Simulation summary

Q: What does DFT (PBE) give for monoclinic SnGe₂SeTe₂(0 1 0) (Cm) (thickness t = 6.3 Å)?
A: The nearest-neighbor distance averaged over all atoms is 2.668 Å, the film thickness (nucleus to nucleus) is 4.357 Å and the min. internuclear distance is 2.558 Å.

Task: estimate the DFT (PBEsol) result for monoclinic iron molybdenum silicide FeMoSi₂(0 0 1) (P2₁) (thickness t = 14.0 Å).
Answer: nearest-neighbor distance averaged over all atoms 2.346 Å, film thickness (nucleus to nucleus) 12.67 Å and min. internuclear distance 2.259 Å

Task: estimate the DFT (PBEsol) result for the (10-10) surface of wurtzite CdTe (P63mc) (15.9 Å film).
Answer: nearest-neighbor distance averaged over all atoms 2.768 Å, film thickness (nucleus to nucleus) 13.72 Å and min. internuclear distance 2.691 Å

Task: estimate the DFT (PBEsol) result for trigonal strontium cadmium zinc arsenide SrCdZnAs₂(112̄0) (P3m1) (thickness t = 6.5 Å).
Answer: nearest-neighbor distance averaged over all atoms 2.626 Å, film thickness (nucleus to nucleus) 4.793 Å and min. internuclear distance 2.468 Å

Q: What does DFT (PBEsol) give for the (001) surface of AgCu2Sn (Cmcm) (6.6 Å film)?
A: The nearest-neighbor distance averaged over all atoms is 2.681 Å, the film thickness (nucleus to nucleus) is 4.732 Å and the min. internuclear distance is 2.604 Å.

Task: estimate the DFT (PBE) result for Ga-I(0 0 1) (thickness t = 4.6 Å).
Answer: nearest-neighbor distance averaged over all atoms 2.540 Å, film thickness (nucleus to nucleus) 2.401 Å and min. internuclear distance 2.540 Å

Task: estimate the DFT (r2SCAN) result for monoclinic lithium niobium oxide LiNbO₃(0 0 1) (C2/c) (thickness t = 4.9 Å).
Answer: nearest-neighbor distance averaged over all atoms 1.853 Å, film thickness (nucleus to nucleus) 3.223 Å and min. internuclear distance 1.781 Å

Task: estimate the DFT (PBE) result for cubic ordered LiMg₀.₅Cd₀.₅(1 1 0) (Fm3̄m) (thickness t = 9.5 Å).
Answer: nearest-neighbor distance averaged over all atoms 2.913 Å, film thickness (nucleus to nucleus) 7.840 Å and min. internuclear distance 2.906 Å

Task: estimate the PBE+D3(BJ) result for a two-dimensional (2D) nanosheet of monoclinic hafnium tantalum selenide HfTaSe₄ (P2/m) (1 layer thick).
Answer: nearest-neighbor distance averaged over all atoms 2.620 Å, thickness excluding van der Waals radii 3.280 Å, a-axis lattice constant 3.580 Å and length of lattice vector b 6.220 Å

Q: What does DFT (PBEsol) give for monoclinic rhodium telluride Rh₃Te₄(0 0 1) (C2/m) (thickness t = 17.8 Å)?
A: The nearest-neighbor distance averaged over all atoms is 2.592 Å, the film thickness (nucleus to nucleus) is 16.89 Å and the min. internuclear distance is 2.547 Å.

Q: What does DFT (PBEsol) give for orthorhombic ordered In₀.₅Al₀.₅P(1 1 0) (Pmc2₁) (thickness t = 10.4 Å)?
A: The nearest-neighbor distance averaged over all atoms is 2.378 Å, the film thickness (nucleus to nucleus) is 8.543 Å and the min. internuclear distance is 2.267 Å.

Q: What does DFT (PBE) give for monoclinic TaAlN₂O(0 1 0) (Cc) (thickness t = 6.1 Å)?
A: The nearest-neighbor distance averaged over all atoms is 1.796 Å, the film thickness (nucleus to nucleus) is 4.633 Å and the min. internuclear distance is 1.735 Å.